r²SCAN run on epsilon-iron monosilicide in P2_13, No. 198, no spin finished: average volume per atom = 11 Å³ per atom
r²SCAN+rVV10 run on Dy3Nd(10-10) slab in P6_3/mmc, No. 194 finished: surface energy per unit area = 1.1 J/m^2